Simulation summary

- Ga1 S3 Te1 (space group P2$_{1}$/c): r2SCAN+rVV10 number of electrons in occupied 4s states per Ga atom 1.0, band center ε_4s − E$_{VBM}$ of occupied Ga states -7.85 eV, number of electrons in occupied 4p states per Ga atom 1.7, number of electrons in occupied 5s states per Te atom 1.9, band center ε_5s − E$_{VBM}$ of occupied Te states -11.51 eV, number of electrons in occupied 5p states per Te atom 3.3
- intermetallic TiTaMnFe (space group P4mm): r²SCAN number of electrons in occupied 3d states per Ti atom 2.9, centre of gravity of the occupied Ti 3d states with respect to the Fermi energy -2.00 eV, number of electrons in occupied 5d states per Ta atom 4.1, centre of gravity of the occupied Ta 5d states with respect to the Fermi energy -2.85 eV, number of electrons in occupied 3d states per Mn atom 6.0, centre of gravity of the occupied Mn 3d states with respect to the Fermi energy -1.62 eV
- intermetallic MgRh$_{4}$Sn$_{2}$ (space group R-3m): r²SCAN number of electrons in occupied 4d states per Rh atom 8.6, centre of gravity of the occupied Rh 4d states with respect to the Fermi energy -2.13 eV, number of electrons in occupied 5s states per Sn atom 1.3, centre of gravity of the occupied Sn 5s states with respect to the Fermi energy -8.16 eV, number of electrons in occupied 5p states per Sn atom 2.7, centre of gravity of the occupied Sn 5p states with respect to the Fermi energy -3.65 eV
- C11H18O3 (space group P21): r2SCAN+rVV10 number of electrons in occupied 2p states per C atom 2.9, band center ε_2p − E$_{VBM}$ of occupied C states -4.25 eV, number of electrons in occupied 1s states per H atom 0.7, band center ε_1s − E$_{VBM}$ of occupied H states -4.60 eV, number of electrons in occupied 2p states per O atom 4.6, band center ε_2p − E$_{VBM}$ of occupied O states -3.78 eV
- Sc6FeIn2 (space group P-62m): r²SCAN number of electrons in occupied 3d states per Sc atom 1.8, centre of gravity of the occupied Sc 3d states with respect to the Fermi energy -1.23 eV, number of electrons in occupied 3d states per Fe atom 6.8, centre of gravity of the occupied Fe 3d states with respect to the Fermi energy -2.21 eV, number of electrons in occupied 5s states per In atom 1.3, centre of gravity of the occupied In 5s states with respect to the Fermi energy -5.71 eV
- MoCr4Ga (space group F-43m): r²SCAN number of electrons in occupied 4p states per Ga atom 2.4, centre of gravity of the occupied Ga 4p states with respect to the Fermi energy -3.87 eV
- thallium indium fluoride TlInF$_{4}$ (space group C2/c): r²SCAN number of electrons in occupied 5p states per In atom 0.6, band center ε_5p − E$_{VBM}$ of occupied In states -4.24 eV, number of electrons in occupied 2p states per F atom 5.6, band center ε_2p − E$_{VBM}$ of occupied F states -3.19 eV
- Mg6RhPt2 (space group P-3m1): r²SCAN number of electrons in occupied 4d states per Rh atom 9.0, centre of gravity of the occupied Rh 4d states with respect to the Fermi energy -2.15 eV, number of electrons in occupied 5d states per Pt atom 9.4, centre of gravity of the occupied Pt 5d states with respect to the Fermi energy -3.55 eV
- calcium zinc silicide CaZnSi (space group P6$_{3}$/mmc): r²SCAN number of electrons in occupied 3d states per Zn atom 10, centre of gravity of the occupied Zn 3d states with respect to the Fermi energy -7.90 eV, number of electrons in occupied 3p states per Si atom 4.3, centre of gravity of the occupied Si 3p states with respect to the Fermi energy -2.46 eV
- intermetallic LaAlSn$_{2}$ (space group P4/mmm): r²SCAN number of electrons in occupied 5d states per La atom 2.5, centre of gravity of the occupied La 5d states with respect to the Fermi energy -2.66 eV, number of electrons in occupied 4f states per La atom 0.2, centre of gravity of the occupied La 4f states with respect to the Fermi energy -1.17 eV, number of electrons in occupied 3p states per Al atom 1.7, centre of gravity of the occupied Al 3p states with respect to the Fermi energy -2.82 eV
- intermetallic BaAu$_{4}$Ga$_{4}$ (space group P4$_{2}$/nmc): r²SCAN number of electrons in occupied 4p states per Ga atom 2.3, centre of gravity of the occupied Ga 4p states with respect to the Fermi energy -3.50 eV
- intermetallic TiVAu (space group P4/nmm): r²SCAN number of electrons in occupied 3d states per Ti atom 2.9, centre of gravity of the occupied Ti 3d states with respect to the Fermi energy -1.80 eV, number of electrons in occupied 3d states per V atom 3.9, centre of gravity of the occupied V 3d states with respect to the Fermi energy -1.52 eV, number of electrons in occupied 5d states per Au atom 9.6, centre of gravity of the occupied Au 5d states with respect to the Fermi energy -5.20 eV
- lithium barium aluminum germanide Li$_{2}$BaAl$_{2}$Ge$_{2}$ (space group R-3m): r²SCAN number of electrons in occupied 5p states per Ba atom 5.9, centre of gravity of the occupied Ba 5p states with respect to the Fermi energy -14.13 eV, number of electrons in occupied 3p states per Al atom 2.4, centre of gravity of the occupied Al 3p states with respect to the Fermi energy -3.86 eV, number of electrons in occupied 4s states per Ge atom 1.4, centre of gravity of the occupied Ge 4s states with respect to the Fermi energy -8.82 eV
- thulium iridium silicide Tm$_{5}$Ir$_{4}$Si$_{10}$ (space group P4/mbm): r²SCAN number of electrons in occupied 5d states per Tm atom 2.2, centre of gravity of the occupied Tm 5d states with respect to the Fermi energy -3.21 eV, number of electrons in occupied 5d states per Ir atom 8.1, centre of gravity of the occupied Ir 5d states with respect to the Fermi energy -3.71 eV, number of electrons in occupied 3p states per Si atom 2.8, centre of gravity of the occupied Si 3p states with respect to the Fermi energy -3.69 eV
- intermetallic La$_{2}$CoPd (space group Amm2): r²SCAN number of electrons in occupied 3d states per Co atom 7.8, centre of gravity of the occupied Co 3d states with respect to the Fermi energy -1.60 eV
- InPO$_{4}$·H$_{2}$O (space group P-1): r²SCAN number of electrons in occupied 5s states per In atom 0.5, band center ε_5s − E$_{VBM}$ of occupied In states -6.15 eV, number of electrons in occupied 5p states per In atom 0.7, band center ε_5p − E$_{VBM}$ of occupied In states -4.38 eV, number of electrons in occupied 1s states per H atom 0.4, band center ε_1s − E$_{VBM}$ of occupied H states -6.89 eV
- HgCdGeSe4 (space group I-4): r2SCAN+rVV10 number of electrons in occupied 5d states per Hg atom 10, band center ε_5d − E$_{VBM}$ of occupied Hg states -6.35 eV, number of electrons in occupied 4d states per Cd atom 10, band center ε_4d − E$_{VBM}$ of occupied Cd states -7.99 eV, number of electrons in occupied 4s states per Ge atom 1.3, band center ε_4s − E$_{VBM}$ of occupied Ge states -9.54 eV
- TaNi6Cu (space group P-6m2): r²SCAN number of electrons in occupied 5d states per Ta atom 4.1, centre of gravity of the occupied Ta 5d states with respect to the Fermi energy -3.44 eV, number of electrons in occupied 3d states per Ni atom 8.9, centre of gravity of the occupied Ni 3d states with respect to the Fermi energy -1.90 eV, number of electrons in occupied 3d states per Cu atom 9.7, centre of gravity of the occupied Cu 3d states with respect to the Fermi energy -2.81 eV
- Ge2 K1 O9 V3 (space group P6$_{3}$/mmc): r2SCAN+U number of electrons in occupied 3p states per K atom 6.0, band center ε_3p − E$_{VBM}$ of occupied K states -13.42 eV, number of electrons in occupied 4s states per Ge atom 0.5, band center ε_4s − E$_{VBM}$ of occupied Ge states -9.54 eV, number of electrons in occupied 4p states per Ge atom 1.0, band center ε_4p − E$_{VBM}$ of occupied Ge states -6.50 eV
- AgO (space group I41/a): r²SCAN number of electrons in occupied 4d states per Ag atom 9.4, band center ε_4d − E$_{VBM}$ of occupied Ag states -3.57 eV, number of electrons in occupied 2p states per O atom 5.0, band center ε_2p − E$_{VBM}$ of occupied O states -3.60 eV
- KCdSnBr5 (space group C2/c, monoclinic): r2SCAN+rVV10 number of electrons in occupied 3p states per K atom 6.0, band center ε_3p − E$_{VBM}$ of occupied K states -13.24 eV, number of electrons in occupied 4d states per Cd atom 10, band center ε_4d − E$_{VBM}$ of occupied Cd states -8.33 eV, number of electrons in occupied 5s states per Sn atom 2.0, band center ε_5s − E$_{VBM}$ of occupied Sn states -5.05 eV
- palladium indium selenide Pd$_{8}$InSe$_{2}$ (space group Cm): r²SCAN number of electrons in occupied 4p states per Se atom 4.1, centre of gravity of the occupied Se 4p states with respect to the Fermi energy -5.58 eV
- Mg3ZrPt4 (space group P4/mmm): r²SCAN number of electrons in occupied 4d states per Zr atom 3.0, centre of gravity of the occupied Zr 4d states with respect to the Fermi energy -2.89 eV, number of electrons in occupied 5d states per Pt atom 9.3, centre of gravity of the occupied Pt 5d states with respect to the Fermi energy -3.65 eV
- lithium tungsten fluoride LiWF$_{6}$ (space group P-1): r2SCAN+U number of electrons in occupied 5d states per W atom 2.9, band center ε_5d − E$_{VBM}$ of occupied W states -5.87 eV, number of electrons in occupied 2p states per F atom 5.5, band center ε_2p − E$_{VBM}$ of occupied F states -5.17 eV